orthorhombic MgTiPt₂ in Pmmn; r2SCAN meta-GGA; volume 15.5 Å³/atom
Sr7Cu24CdO32 in Cmmm; r2SCAN+U; volume 13.1 Å³/atom
Ba7Ca16CdBr48 in Cm; r2SCAN0; volume 36.8 Å³/atom
triclinic Ca₁₁LaPd₁₁ScF₇₂ in P1; r2SCAN meta-GGA; volume 14.1 Å³/atom
tetragonal LiMgSbO₄ in I4̄; r2SCAN meta-GGA; volume 11.2 Å³/atom
orthorhombic CuIn in Pnma; r2SCAN meta-GGA; volume 17.7 Å³/atom
Zn26AuO27 in I4/mmm; r2SCANh; volume 9.8 Å³/atom
orthorhombic Co₂GaGe in Pmn2₁; r2SCAN meta-GGA; volume 13.2 Å³/atom
BaLaThSc2Si2S in P4/nmm; r2SCAN meta-GGA; volume 27.0 Å³/atom
orthorhombic YCo₄B₂C in Cmmm; r2SCAN meta-GGA; volume 10.9 Å³/atom
monoclinic Al₂₄ZrGe₄TcO₄₈ in P2; r2SCAN meta-GGA; volume 10.1 Å³/atom
cubic Na₂CdF₄ in Fd3̄m; r2SCAN+rVV10; volume 14.3 Å³/atom
orthorhombic SrCo₂O₄ in Pnma; r2SCAN meta-GGA; volume 10.0 Å³/atom
monoclinic Be₂B₂PN₅ in C2; r2SCAN meta-GGA; volume 7.0 Å³/atom
MgZnGaSbN4 in Pc; r2SCAN+rVV10; volume 12.6 Å³/atom
tetragonal Cs₂LiGaAs₂ in P4̄m2; HSE06+D3; volume 26.0 Å³/atom